At the r2SCAN level, trigonal BaLaO₂ (P3̄m1, no. 164) shows a formation energy of -2.92 eV per atom. At the r2SCAN level, Gd2TaO5 (C2/m) shows a formation energy of -3.46 eV per atom. According to r2SCAN+rVV10, tetragonal CuGa₃P₂S₂ (P4̄m2, no. 115) has a formation energy of -0.60 eV per atom. According to r2SCANh, Na2SnOsO6 (P21/c) has a formation energy of -1.54 eV per atom. According to r2SCAN, tetragonal ZnGa₂GeP₄ (I4̄, no. 82) has a formation energy of -0.40 eV per atom. According to r2SCAN, Ba2HfNbTe6 (Cm) has a formation energy of -1.25 eV per atom. At the r2SCAN+U level, hexagonal RbLiFe₂O₄ (P6̄2c, no. 190) shows a formation energy of -1.84 eV per atom. According to r2SCAN, cubic LiRh₂Al (Fm3̄m, no. 225) has a formation energy of -0.69 eV per atom. According to r2SCAN, monoclinic Ir₄B (P2₁/m, no. 11) has a formation energy of -0.12 eV per atom. At the r2SCAN+rVV10 level, orthorhombic AlBSF₄ (Fmm2, no. 42) shows a formation energy of -2.82 eV per atom. At the r2SCAN level, tetragonal ZrRuO₄ (I4₁/amd, no. 141) shows a formation energy of -2.25 eV per atom. According to r2SCAN, Na2LiNb2O6 (C2/m) has a formation energy of -2.55 eV per atom. At the r2SCAN level, tetragonal MgTa₂Mn (P4/nmm, no. 129) shows a formation energy of -0.02 eV per atom. According to r2SCAN+rVV10, triclinic La₄NiSb₅ (P1, no. 1) has a formation energy of -0.97 eV per atom. According to r2SCAN, monoclinic InRhVO₆ (Pc, no. 7) has a formation energy of -1.76 eV per atom. According to r2SCAN+U, NiV2O5 (P-1) has a formation energy of -2.15 eV per atom. According to r2SCAN, triclinic Hf₂GeO₂ (P1̄, no. 2) has a formation energy of -2.44 eV per atom. At the r2SCAN+rVV10 level, ZnBeSe2 (I-42d) shows a formation energy of -0.88 eV per atom. At the PBEsol level, hexagonal ScFe₂Ge (P6₃/mmc, no. 194) shows a formation energy of -0.25 eV per atom. At the r2SCAN level, trigonal TiNiGe (P3m1, no. 156) shows a formation energy of -0.72 eV per atom. According to r2SCAN, orthorhombic diiron arsenide (Amm2, no. 38) has a formation energy of 0.03 eV per atom. According to r2SCAN, monoclinic Ag₂HfGeO₅ (C2/m, no. 12) (NM calculation) has a formation energy of -1.88 eV per atom. At the r2SCAN level, monoclinic MoCuSi₂ (C2/m, no. 12) shows a formation energy of -0.32 eV per atom. At the r2SCAN level, orthorhombic Cr₃GaC (Cmcm, no. 63) shows a formation energy of -0.03 eV per atom.